DFT results

r²SCAN+rVV10 gives GaNaCs2Cl6 (No. 164) a hole effective mass mh* in the (001) plane of 2.4 m₀ and an effective mass of holes in the c direction of 7.3 m₀.
r²SCAN+rVV10 predicts that CsBSe2 (No. 15) has an effective mass of holes in the c direction of 0.77 m₀ and a mh* (⊥ bc plane) of 1.2 m₀.
r²SCAN+rVV10 gives C30H46 (No. 2) an effective mass of holes at 9° to the ab-plane normal of 3.7 m₀ and a hole effective mass mh* at 9° from [100] of 6.5 m₀.
r²SCAN predicts that K6H2ClF3 (No. 12) has a mh* along b of 2.9 m₀.
r²SCAN+rVV10 gives Nb2KPS10 (No. 29) an effective mass of holes in the c direction of 1.5 m₀, a hole effective mass along [100] of 2.6 m₀ and a mh* along b of 24 m₀.
r²SCAN+rVV10 gives Tl3DyBi2Se6 (C2/m) an effective mass of holes at 9° to the ab-plane normal of 0.51 m₀, a hole effective mass mh* at 9° from [100] of 0.99 m₀ and a mh* along b of 1.2 m₀.
r²SCAN predicts that Bi3O10As2 (No. 2) has a mh* (19° from b) of 7.9 m₀, an effective mass of holes at 16° to the ab-plane normal of 16 m₀ and an effective mass of holes at 19° to the bc-plane normal of 17 m₀.
r²SCAN+rVV10 gives PrLaO2Br2 (No. 99) a hole effective mass mh* in the (001) plane of 1.4 m₀ and an effective mass of holes in the c direction of 1.4 m₀.
r²SCAN+rVV10 predicts that Tb5CsS8 (No. 12) has a mh* along b of 1.1 m₀, an effective mass of holes at 9° to the bc-plane normal of 1.5 m₀ and a hole effective mass at 9 degrees from the crystallographic c direction of 2.7 m₀.
r²SCAN+rVV10 predicts that Rb2Y2TiSe6 (C2/m) has a mh* along b of 0.34 m₀, a hole effective mass along [100] of 0.50 m₀ and an effective mass of holes along c* of 12 m₀.
r²SCAN+rVV10 gives ZrTeS4 (No. 10) an effective mass of holes at 6° to the bc-plane normal of 0.10 m₀, a mh* along b of 0.83 m₀ and a hole effective mass at 6 degrees from the crystallographic c direction of 1.2 m₀.
r²SCAN+rVV10 gives Rb5H4Cl (No. 71) a hole effective mass along [100] of 1.2 m₀, a mh* along b of 1.7 m₀ and an effective mass of holes in the c direction of 8.4 m₀.
r²SCAN+U+rVV10 gives TiCl3 (No. 12) a [10−1] hole mass of 8.8 m₀, a mh* along b of 8.8 m₀ and a hole mass 3° off [101] of 28 m₀.
r²SCAN gives CaAgSe2O6 (No. 15) an effective mass of holes in the c direction of 2.9 m₀.
r²SCAN gives V2LiRbO6 (No. 15) a hole effective mass mh* at 18° from [100] of 7.2 m₀, a mh* along b of 11 m₀ and an effective mass of holes at 18° to the ab-plane normal of 11 m₀.
r²SCAN+rVV10 gives Ba(OH)Br·2H2O (No. 129) a hole effective mass mh* in the (001) plane of 4.8 m₀ and an effective mass of holes in the c direction of 5.5 m₀.
r²SCAN+rVV10 gives GeTe2 (No. 43) an effective mass of holes in the c direction of 2.4 m₀, a hole effective mass along [100] of 2.6 m₀ and a mh* along b of 3.1 m₀.
r²SCAN+rVV10 predicts that GdRbTe2 (No. 166) has a hole effective mass mh* in the (001) plane of 0.44 m₀ and an effective mass of holes in the c direction of 2.8 m₀.
r²SCAN gives monoclinic Nb2CuO6 (No. 14) an effective mass of holes at 22° to the bc-plane normal of 20 m₀ and a hole effective mass at 22 degrees from the crystallographic c direction of 21 m₀.
r²SCAN predicts that Cu3KS2 (No. 12) has a mh* along b of 0.32 m₀, an effective mass of holes at 24° to the ab-plane normal of 3.8 m₀ and a [10−1] hole mass of 11 m₀.
r²SCAN+U predicts that RuMn2Ra3O9 (No. 160) has a hole effective mass mh* in the (001) plane of 6.8 m₀ and an effective mass of holes in the c direction of 11 m₀.
r²SCAN+U predicts that MnCoP4O12 (No. 15) has a hole mass 9° off [101] of 47 m₀.
r²SCAN gives InZnF5 (No. 15) a hole effective mass at 5 degrees from the crystallographic c direction of 1.4 m₀, an effective mass of holes at 5° to the bc-plane normal of 2.5 m₀ and a mh* along b of 10 m₀.
r²SCAN gives VAgS2 (No. 187) a hole effective mass mh* in the (001) plane of 1.6 m₀ and an effective mass of holes in the c direction of 2.1 m₀.
r²SCAN+rVV10 predicts that RbNaTlBi (R3m) has a hole effective mass mh* in the (001) plane of 0.41 m₀ and an effective mass of holes in the c direction of 1.4 m₀.
r²SCAN+rVV10 predicts that CeNa2Rb2S4 (No. 12) has a mh* along b of 2.6 m₀, a hole effective mass mh* at 2° from [100] of 3.4 m₀ and an effective mass of holes at 2° to the ab-plane normal of 36 m₀.
r²SCAN+rVV10 gives InY2Cl7 (No. 62) a mh* along b of 1.2 m₀, an effective mass of holes in the c direction of 18 m₀ and a hole effective mass along [100] of 27 m₀.
r²SCAN gives K2PdS4C4N4 (No. 14) a hole effective mass along [100] of 6.8 m₀.
r²SCAN predicts that Gd2VO8As (No. 119) has a hole effective mass mh* in the (001) plane of 3.3 m₀ and an effective mass of holes in the c direction of 7.7 m₀.
r²SCAN+rVV10 predicts that C12H8F6O3 (No. 2) has a hole effective mass along [100] of 3.5 m₀.
r²SCAN+rVV10 predicts that BiLaS3 (No. 14) has a mh* along b of 0.81 m₀, a hole mass 16° off [101] of 0.98 m₀ and a [10−1] hole mass of 1.6 m₀.
r²SCAN+U+rVV10 gives CoTl3Rb3Br8 (No. 166) a hole effective mass mh* in the (001) plane of 2.9 m₀ and an effective mass of holes in the c direction of 0.99 m₀.